[DFT (r2SCAN)] MoAgSi2 [P21]: crystal density = 7.19 g/cm3, energy relative to the most stable decomposition products = 455 meV per atom, cohesive energy = 4.36 eV atom⁻¹, electronic DOS g(EF) = 0.53 per eV per atom